[RPBE] B at the Ru/Ti coincidence interface (Ru(0001) ∥ Ti(0001)), 1.01 nm² of interface per solute atom, supercell with 16:13 surface cells, rotation angle 13.9°, in-plane strains in Ti of 2.2% and 2.2% (remark: not checked against measurements; an idealized interface, with no sites tried inside the Ti): E_seg at the most stable segregation site, relative to an interstitial site in bulk Ru (negative if bound) = -1.41 eV